LDA on r2SCAN+rVV10 geometries gives an unsupported orthorhombic GeO2(110) film (α-PbO2 type, Pbcn, 4 cation layers) (indexing cell 4.3 Å × 5.3 Å × 4.8 Å, H2O uptake of 3 per 33 Å² per side) (remark: the same calculation in r2SCAN+rVV10 missed its lab check) a specific surface energy (mean of both faces, relative to the crystal and free H2O at 0 K) of -1.12 J/m2 and a [E(slab + n H2O) − E(bare slab) − n E(H2O)]/n of -1.803 eV. one-shot HSE06 on r2SCAN+rVV10 orbitals and geometries predicts that a free-standing (001) film of 6 cation layers cut from θ (C2/m) Al2O3 (indexed on a 11.8 × 2.9 × 5.6 Å cell, at -2% biaxial strain, bare) (remark: not checked against measurements) has a specific surface energy (mean of both faces, relative to the equally strained crystal) of 1.93 J/m2 and an energy relative to the bulk α (corundum, R-3c) phase without strain of 404.7 meV per cation. r2SCAN on r2SCAN+rVV10 geometries predicts that an antipolar Pbca Hf0.5Zr0.5O2 (100) slab in vacuum (6 cation layers) (bare slab biaxially strained by +1.5%, Hf and Zr on alternating cation planes, indices based on a 10.0 × 5.2 × 5.1 Å unit cell) (remark: not checked against measurements; it may have no barrier to the lower form; only metastable) has a specific surface energy (mean of both faces, relative to the equally strained crystal) of 1.89 J/m2, an E_rel (ref. bulk m-phase, P21/c, at zero strain) of 592.6 meV per cation and an absolute difference in E_vac between the top and bottom surfaces of 0.00 eV. LDA on r2SCAN+rVV10 geometries predicts that a free-standing (010) film of 6 cation layers cut from polar orthorhombic (Pca21) HfO2 (polar axis c, with 2 NH3 taken up on each face per 26 Å² cell) (remark: not checked against measurements) has a specific surface energy (mean of both faces, relative to the crystal and free NH3 at 0 K) of 0.03 J/m2 and an E_form from bulk monoclinic P21/c and free molecular NH3 at 0 K of 56.7 meV per cation. one-shot HSE06 on r2SCAN+rVV10 orbitals and geometries predicts that an unsupported 6-cation-layer ZrO2 (001) slab cleaved from the monoclinic P21/c phase (surface loading of 3 H2O for every 27 Å² of each face) (remark: the same calculation in r2SCAN+rVV10 missed its lab check) has a specific surface energy (mean of both faces, relative to the crystal and free H2O at 0 K) of -0.18 J/m2. r2SCAN+rVV10 on rescaled PBEsol geometries predicts that the (113) surface of TiN [Fm-3m] (unreconstructed, vicinal to Ti-ended (111), second lowest-energy edge termination in PBEsol at midway chemical potentials, whose least coordinated atom is Ti with 3 neighbours, with 0.33 more N atoms per period than the crystal and its terraces would have) (remark: not checked against measurements; run without spin, though a magnetic state lies lower) has a specific surface energy (chemical potentials midway between the pure elements' limits) of 3.31 J/m2. LDA on r2SCAN+rVV10 geometries gives brookite TiO2(111) (Pbca, free-standing slab, 4 cation layers) (indexing cell 9.2 Å × 5.4 Å × 5.1 Å, HF uptake of 4 per 74 Å² per side) (remark: not checked against measurements) a specific surface energy (mean of both faces, relative to the crystal and free HF at 0 K) of -0.43 J/m2 and a [E(slab + n HF) − E(bare slab) − n E(HF)]/n of -1.788 eV.